When Hg2SeTe (R3m) is calculated with r2SCAN meta-GGA (remark: without LO-TO splitting), the top zone-centre optical mode is 167 cm⁻¹.

We ran PBEsol+SOC on orthorhombic BaCuSnSb (Cmcm, no. 63) and found that its average DOS within approximately ±0.2 eV of the Fermi level is 0.390 states/eV per atom.

We ran MS0 on orthorhombic Pb2HgSnS4 (Pmm2, no. 25) and found that its average DOS within approximately ±0.4 eV of the Fermi level is 0.140 states/eV per atom.

We ran DFT (PBEsol) on orthorhombic ordered In0.5Al0.5Se (Pnma, no. 62) and found that its transverse sound velocity v_t of the polycrystalline aggregate is 1.589 km s⁻¹ and its elastic Debye temperature θ_D is 176.8 K.